Calculated properties

1. TiNi5Pb2 [I4/mmm, #139], (001) surface plane: r2SCAN meta-GGA Ead (intact H2S, r2SCAN) -0.12 eV
2. RhPd2As6 [Pbca], (001) surface: r2SCAN meta-GGA Ead (intact H2S, r2SCAN) -0.44 eV